crystal & space group & system & method & result \\
\hline
InCuS2 & R-3m, No. 166 & - & MACE-MPA-0+D3(BJ) (machine-learned potential) & shear modulus (Hill average) 12.22 GPa; Young's modulus (Hill average) 34.50 GPa; elastic constant C11 78.62 GPa; elastic constant C12 40.19 GPa; elastic constant C13 45.78 GPa; elastic constant C33 223.3 GPa \\
Ir2Rh4Al3Ge3 & Pmmm, No. 47 & - & PET-OMat-S (machine-learned potential) & shear modulus (Hill average) 63.05 GPa; Young's modulus (Hill average) 170.1 GPa; Poisson's ratio (Hill average) 0.349; longitudinal speed of sound in a polycrystal 5.041 km/s; transverse speed of sound in a polycrystal 2.426 km/s; elastic Debye temperature 335.8 K \\
MnRu3Ga4 & P4/mmm, No. 123 & using the MnFe3Ga4 cell parameters & PET-OMat-S (machine-learned potential) & shear modulus (Hill average) 103.3 GPa; Young's modulus (Hill average) 275.8 GPa; elastic constant C11 399.9 GPa; elastic constant C12 212.9 GPa; elastic constant C13 237.0 GPa; elastic constant C33 328.1 GPa \\
Ag4CuAl3 & P2/m & - & SevenNet-0 (machine-learned potential) & shear modulus (Hill average) 12.44 GPa; Young's modulus (Hill average) 35.76 GPa; Poisson's ratio (Hill average) 0.437; longitudinal speed of sound in a polycrystal 3.893 km/s; transverse speed of sound in a polycrystal 1.301 km/s; elastic Debye temperature 173.9 K \\